Task: estimate the GGA-PBEsol result for InSr3Zn (space group Cmcm).
Answer: lowest ω_opt(Γ) (< 0 if imaginary) 35.78 cm^-1

Q: What does LDA give for BaSr4Zn (space group P4/mmm)?
A: The lowest ω_opt(Γ) (< 0 if imaginary) is 35.31 cm^-1.

Task: estimate the rVV10 result for BrClZr (space group P21/m).
Answer: lowest ω_opt(Γ) (< 0 if imaginary) 103.9 cm^-1

Q: What does MACE-MPA-0 (machine-learned potential) give for BaIrP2Rh (space group I-4m2)?
A: The lowest ω_opt(Γ) (< 0 if imaginary) is 54.49 cm^-1.

Task: estimate the r²SCAN result for FeMn4Ni4Pt (space group P4/m).
Answer: lowest ω_opt(Γ) (< 0 if imaginary) 91.04 cm^-1

Task: estimate the MACE-MPA-0 (machine-learned potential) result for As2Ga4InSb3 (space group I-4m2).
Answer: lowest ω_opt(Γ) (< 0 if imaginary) 39.84 cm^-1

Q: What does GGA-PBEsol give for C2PSeTi4 (space group P-6m2)?
A: The lowest ω_opt(Γ) (< 0 if imaginary) is 151.5 cm^-1.

Q: What does GGA-PBEsol give for Al3PdZr2 (space group P63/mmc)?
A: The lowest ω_opt(Γ) (< 0 if imaginary) is 91.21 cm^-1.

Q: What does MACE-MPA-0 (machine-learned potential) give for CoV7 (space group I4/mmm)?
A: The lowest ω_opt(Γ) (< 0 if imaginary) is 140.6 cm^-1.

Task: estimate the PET-MAD-S 1.6 (machine-learned potential) result for BaCa6 (space group R-3).
Answer: lowest ω_opt(Γ) (< 0 if imaginary) 42.60 cm^-1

Q: What does GGA-PBEsol give for SrZn3 (space group Pmmn)?
A: The lowest ω_opt(Γ) (< 0 if imaginary) is 77.91 cm^-1.

Q: What does PET-MAD-S 1.6 (machine-learned potential) give for Al6Cu3Rh (space group P3m1)?
A: The lowest ω_opt(Γ) (< 0 if imaginary) is 90.88 cm^-1.

Task: estimate the GGA-PBEsol result for SnZr2 (space group P4/nmm).
Answer: lowest ω_opt(Γ) (< 0 if imaginary) 77.46 cm^-1

Task: estimate the SevenNet-0 (machine-learned potential) result for inverse Heusler Fe2GaNi.
Answer: lowest ω_opt(Γ) (< 0 if imaginary) 144.1 cm^-1

Q: What does GGA-PBEsol give for IrMg4Rh3 (space group R-3m)?
A: The lowest ω_opt(Γ) (< 0 if imaginary) is 85.05 cm^-1.

Q: What does rigid-ion Morse (force field) give for NiO5Ti2 (space group Cmcm) (remark: doubtful: it relaxed to a cell whose proportions differ from the given one's by over 8%)?
A: The lowest ω_opt(Γ) (< 0 if imaginary) is 96.06 cm^-1.